VSb2 (space group Fddd) / r²SCAN / minimum vanadium–antimony bond distance d_min 2.83 Å
EuHAsO4 (space group P2/c) / r²SCAN / bulk resistivity times mean free path along the axis where the product is largest 377 ×10⁻¹⁶ Ω m² / charge-current spin polarization Pj 47 %
GdSI (space group Pmmn) / r2SCAN+rVV10 / minimum gadolinium–sulfur bond distance d_min 2.74 Å / minimum gadolinium–iodine bond distance d_min 3.06 Å
CoPa2SnO8 (space group Cmmm) / r2SCAN+U / mean atomic volume 14 Å³/atom
BaCu2BiSb (space group P4/nmm) / r2SCAN+rVV10 / Bi NQCC (absolute value) 667 MHz / frequency of the uppermost Bi NQR line 111 MHz / principal EFG component Vzz at the Sb site 1.57 ×10²¹ V/m² / Sb-site field-gradient asymmetry parameter 0.00 / Sb NQCC (absolute value) 20.7 MHz / frequency of the uppermost Sb NQR line 6.20 MHz
ScZr2Cu (space group I4/mmm) / r²SCAN / calculated band gap Eg 0.0 eV
Tm3Os (space group Pnma) / r²SCAN / unscreened plasma energy of the conduction electrons 2.09 eV / lowest plasmon energy 13.69 eV / solar-weighted absorptance of an optically thick sample 45 % / visible light transmittance of a 10 nm film 23 % / width of the energy range where the principal components of Re ε differ in sign 0.00 eV / mean interband ε″ (800–2500 nm) 38
Pb2SnO4 (space group P4_2/mbc) / r²SCAN / energy above hull (E_hull) 0.0 meV/atom / E_coh 4.43 eV atom⁻¹ / mass density 8.06 g cm⁻³ / ΔHf (incl. SOC) -1.464 eV atom⁻¹